AgPd3S4 (space group Pm-3n), (100) surface by r²SCAN => surface energy per unit area 0.29 J/m²
PbSn$_4$Te$_5$ (space group R-3m, no. 166) by r2SCAN+rVV10 => G 31 GPa, tensile modulus 77 GPa
Ta3GaB (space group Cmcm) by r²SCAN => calculated energy band gap 0.00 eV
Ag3Sn2Ge3P6 (space group I-43m) by r2SCAN+rVV10 => D$_{calc}$ 5.55 g/cc, energy above the convex hull of competing phases -19 meV atom⁻¹, energy of cohesion 3.64 eV atom⁻¹
ScInS$_3$ (space group Cmc2$_1$, no. 36) by r²SCAN => net spin moment 0.00 Bohr magnetons per atom
ScPd$_6$Si$_4$ (space group P-6m2, no. 187) by r²SCAN => mean atomic volume 14.9 Å^3/atom
NdMn$_4$Si$_2$ (space group P4$_2$/mnm, no. 136) by r²SCAN => heat of formation -0.46 eV atom⁻¹
Be2Sn2AsP3 (space group C2), (201) surface by r²SCAN => surface energy per unit area 1.02 J/m²
Na$_{15}$CuPt$_8$H$_{16}$F$_{64}$ (space group C2, no. 5) by r²SCAN => heat of formation -2.07 eV atom⁻¹
Bi$_4$SnTe$_7$ (space group P-3m1, no. 164) by r2SCAN+rVV10 => heat of formation -0.27 eV atom⁻¹; vs experimental value: formation enthalpy -255.8 kJ/mol (298 K, EMF)
Cu4SiP8 (space group I41/a) by r2SCAN+rVV10 => crystal elongation from the Wulff construction 1, Wulff shape flatness 1.04, percentage of total facet area from the dominant form in the equilibrium morphology 29 %, area-weighted mean surface energy from the Wulff construction 1.04 J/m², formation energy at a particle size of 5 nm -0.051 eV atom⁻¹, Wadell sphericity of the Wulff polyhedron 0.957
NaAg$_7$Hf$_4$(PO$_4$)$_8$ (space group P1, no. 1) by r2SCANh => mean atomic volume 14.2 Å^3/atom
Hf$_2$Ni$_3$Si$_4$ (space group Cmce, no. 64) by r²SCAN => heat of formation -0.76 eV atom⁻¹
LaBi$_3$Se$_6$ (space group P2$_1$/m, no. 11) by r2SCAN+rVV10 => net spin moment 0.00 Bohr magnetons per atom
SrCa$_3$Ti$_4$O$_{12}$ (space group Pm, no. 6), oxygen self-interstitial by r2SCAN, against HSE06's band edges => donor ionization energy 2.84 eV, acceptor ionization energy ΔE$_A$ from the valence band edge 2.38 eV, depth ΔE of the deepest defect level from the closer of E$_c$ and E$_v$ 1.49 eV
CaMg$_7$Cd$_{24}$Te$_{32}$ (100) (space group Fmm2, no. 42) by r²SCAN => surface energy per unit area 0.30 J/m²